1T-PtSe2 (P-3m1), Rh substituting for Pt, 1 in 9 by r²SCAN-L (remark: doubtful: it includes the strain energy of another functional's geometry) → substitution energy -0.2 eV
MgCoCuO₃ (#31) by PET-OMat-S (machine-learned potential) (remark: doubtful: the cell and its end members may not have kept one structure) → mixing energy relative to MgCu₂O₃ and MgCo₂O₃ in the Pmmn structure 42.10 meV/atom
InGa₂N₂As (#44) by HSE → formation energy -0.1 eV/atom
Ca₄Ag₂Ga (#166), (10-11) surface plane, film 4.4 angstroms in thickness by GGA-PBEsol → density of electronic states g(E) within roughly 0.2 eV on either side of the Fermi level 0.902 states/eV per atom
Cs4Cl3Br (Pm-3m), neutral Cs vacancy (next to 2 Br and 4 Cl), 32-atom cell, from the pure elements by GGA-PBEsol → defect formation enthalpy ΔH_f 5.1 eV
ordered CuGa₀.₇₅Al₀.₂₅Se₂ (#1), arsenic on the selenium site (site 4 of 8), substitution level 1/16 by HSE → computed width of the largest electronic gap close to E_F 1.263 eV, computed energy separation between the highest filled and lowest empty states 0.000 eV
SrMg8Zn4 (C2/m) by r²SCAN+SOC (remark: doubtful) → density of electronic states g(E) within roughly 0.4 eV on either side of the Fermi level 0.361 states/eV per atom
Sc3RhGaAl2Sn2, (010) film, about 12 Å thick ({10-10} on the underlying hexagonal axes), with Hf for the outermost Sc by DFT-LDA → computed band-gap energy 0.0 eV
W₄Cr₅ (#139), (110) surface plane, film 12.6 angstroms in thickness by HISS (remark: doubtful: it includes the strain energy of another functional's geometry) → surface energy σ 3.9 J m-2
InAl4P4Sb (Imm2) by v2-sregTM → computed band-gap energy 0.3 eV
TiNbSi2As2 (P4mm), neutral As vacancy (next to 4 As, 4 Nb and 1 Ti), 24-atom cell by PBEsol+SOC → density of electronic states g(E) within roughly 0.4 eV on either side of the Fermi level 0.407 states/eV per atom
MgSO4 (I-4), (100) surface, 13.1 Å film by DFT-LDA → electron affinity χ 3.6 eV
CaLaSi₂ (#63), (001) surface plane, film 13.1 angstroms in thickness by r²SCAN+D3(BJ) → WF 3.7 eV
Ti6CoCu5 (C2/m), (001) surface, 18.9 Å film by r²SCAN (remark: doubtful) → WF 4.1 eV
Hf₄CuSi (#124), neutral hafnium vacancy, 24-atom simulation cell by GGA-PBEsol → density of electronic states g(E) within roughly 0.4 eV on either side of the Fermi level 0.953 states/eV per atom
B19 VPt, (001) surface plane, film 19.0 angstroms in thickness by r²SCAN → WF 5.0 eV